r2SCAN predicts that ScW (Cmmm) has a net spin moment of 0.00 μ_B/atom.